- tetragonal NiSr₂SbN in P4/mmm, tetragonal: DFT-r2SCAN (remark: metallic, and in good metals electrons carry most of the heat) bulk-to-shear modulus ratio 1.65, longitudinal wave velocity 4.72 km/s, transverse sound velocity 2.73 km/s, mean acoustic wave velocity 3.03 km/s, Debye characteristic temperature 318 K, minimum lattice thermal conductivity 0.70 W/(m K)
- hexagonal In₃IrRh₂Mg₃ in P6̄2m, hexagonal: DFT-r2SCAN Fermi-level density of states 0.44 per eV per atom